According to GW (G₀W₀@PBEsol), BaSrHf2O6 (R3m) has a calculated band gap of 5.31 eV.

At the DFT-PBE level, NaLuS2 (R-3m) shows a calculated band gap of 2.31 eV.

According to DFT-HSE06, ThZr2O6 (C2/m) (on the lattice of ThTi2O6) has a calculated band gap of 5.86 eV.

At the DFT-HSE06 level, a two-dimensional structure of Pb₂SSe shows a calculated band gap of 1.81 eV.

At the PBE0 level, InGaSb2 (P3m1) (remark: doubtful: the run may have ended in a false, metastable or unconverged electronic or spin state) shows a calculated band gap of 0.62 eV. When Ga0.5In0.5Sb (alloy, F-43m) is measured, the band gap is 0.34 eV.

At the DFT-PBE level, Cd₃ZnSSe₃ (R3m, rhombohedral) shows a calculated band gap of 0.70 eV.

At the DFT-PBEsol level, MnCo6Pt (P4/mmm) (-1% uniaxial strain along [110]) (remark: doubtful) shows a calculated band gap of 0.00 eV.

At the PBE+D3(BJ) level, a sheet of PbSnAs2 shows a calculated band gap of 0.71 eV.

According to DFT-PBE, HfV3O8 (P-4m2) has a calculated band gap of 0.00 eV.

According to DFT-PBEsol, fluorite-type CoSi2 (Fm-3m) (at 6 GPa) has a calculated band gap of 0.00 eV.

According to DFT-PBE, ZrTiN2 (P4/mmm) (-1.5% uniaxial strain along [001], other dimensions held) has a calculated band gap of 0.00 eV.

At the GW (G₀W₀@PBE) level, cubic BaTiO₃ (Pm3̄m, cubic) (biaxial ε_∥ = -3%, (110) plane) shows a calculated band gap of 2.98 eV. Experimentally, unstrained BaTiO3 (Pm-3m) has a band gap of 3.41 eV (thermal gap from high-temperature equilibrium conductivity (above 600 C), conductivity minimum vs PO2).